First-principles data

| Formula | Symmetry | Case | Theory | Vacuum work function [eV] |
|---|---|---|---|---|
| TaW2MoN4 | P3m1 | (11-20) slab, 5.7 Å film | r²SCAN | 4.34 |